N12 gives trigonal BiTlMgCl₆ (P312) ((112̄0) plane strained biaxially by +2.4%, remaining dimensions unchanged) a direction-averaged optical dielectric constant of 3.158 and a direction-averaged n(0) of 1.777.
HSE12s predicts that rhombohedral ScCaSeS (R3m) has a volume per atom of 21.1 A^3/atom.
HSE predicts that orthorhombic GeSiO₄ (P222₁) has a volume per atom of 15.8 A^3/atom.
HSE gives Ge3S3Se2Te (P3m1) (remark: doubtful: it includes the strain energy of another functional's geometry) an E_f of -0.05 eV per atom.